DFT results

Calculations on Pd on Pd(100), at 390 K and 0.001 ML/s with VASP (PBE) yield a terrace diffusion barrier of 0.737 eV, a log₁₀ of the nucleation density in islands/cm² of 12.18, a fraction of the seed layer still exposed at 1 ML of 30.8 % and a fraction of atoms intermixed into the seed by exchange of 0.0 %.